Computed values

r²SCAN+rVV10 run on CpZr(NMe₂)₃ on bare Al(111), coverage 0.91 per nm², intact (remark: partly dissociated, with a bond stretched by over 18%) finished: adsorption-induced work function change = -1.29 eV